Calculated properties

1. the gas-phase protolysis Hf(N(CH3)2)3Cp + HI → Hf(N(CH3)2)3I + CpH: ωB97X-D3(BJ) r_Hf–I (new bond in product 1) 2.74 angstrom, Mayer bond order of the new Hf-I bond in the first product 0.99, Hirshfeld charge of Hf in the first product 0.60 e, new H–C bond length in the second product 1.11 angstrom, Mayer bond order of the new H-C bond in the second product 0.92
2. exchange reaction HfH2I2(g) + AlH3(g) → HfH3I(g) + AlH2I(g): ωB97X-D3(BJ) length of the reacting Hf–I bond in the first reactant 2.65 angstrom, first-reactant Mayer bond order for the Hf–I bond that undergoes reaction 1.20, atomic charge of Hf in the first reactant from Hirshfeld population analysis 0.55 e, r(Al-H) for the reacting bond of reactant 2 1.59 angstrom, MBO(Al–H) for the reacting bond in the second reactant 0.95, Al Hirshfeld charge (reactant 2) 0.49 e